When Nb3GaN (niobium gallium nitride) (Cmcm) is calculated with r²SCAN, the θD^el is 473.9 K.
We ran HISS on the ordered Mg0.2Cd0.8O(110) surface (I4/mmm) (6.9 Å thick) and found that its computed direct band gap is 2.775 eV.